First-principles data

compound; symmetry; method; result
La2Pd3Al4Ge; P-4m2; DFT-r2SCAN; "CIELAB lightness L* 80; a* coordinate in CIELAB color space -1; b* value 3; chroma C* 3"
Ho3Ru2Ge3; Cmcm; DFT-r2SCAN; "CIELAB lightness L* 72; a* coordinate in CIELAB color space 1; b* value 1; chroma C* 1"
ordered In0.5Ga0.5Bi; C2/m; r²SCAN+rVV10; "stiffness coefficient c11 69.4 GPa; stiffness coefficient c12 35.5 GPa; stiffness coefficient c13 22.0 GPa; stiffness coefficient c22 84.8 GPa; stiffness coefficient c23 40.2 GPa; stiffness coefficient c33 64.8 GPa"
RhIrPt; P3m1; DFT-r2SCAN; "unscreened free-electron (Drude) plasma energy 8.01 eV; smallest eigenvalue of the unscreened plasma frequency tensor 7.29 eV; localized surface plasmon resonance quality factor −ε1/ε2 at 633 nm 0.98; solar-weighted absorptance of an optically thick sample 18 %; daylight transmission at 10 nm thickness 11 %; width of the hyperbolic frequency range 0.00 eV"
Nb2PdGa3; P63/mmc; DFT-r2SCAN; atomic volume 15.4 A^3/atom
Ag9ZnAl2; P4/mmm; DFT-r2SCAN; (ρλ)_max (worst transport axis) 11.7 ×10⁻¹⁶ Ω m²
Pb(VO)2(PO4)2; P21/c; r²SCAN+U; stiffness coefficient c46 -5.5 GPa
neptunite (KNa2LiFe2Ti2Si8O24); -; r²SCAN+U; "Vzz(K) -1.08 ×10²¹ V/m²; asymmetry parameter η of the K EFG tensor 0.95; magnitude of CQ(K) 1.57 MHz; highest K NQR frequency 0.898 MHz; Vzz(Li) 0.073 ×10²¹ V/m²; asymmetry parameter η of the Li EFG tensor 0.06"